Computed values

According to r²SCAN on HSE06 geometries, Mo on Hf's site in monoclinic HfO2 (P21/c) (charge -2, spin 1, about C1 symmetry) (remark: this charge is never the stable one) has a net spin on all the Hf atoms of -0.10 electrons, a net spin on all the Mo atoms of 1.82 electrons and a net spin on all the O atoms of 0.28 electrons.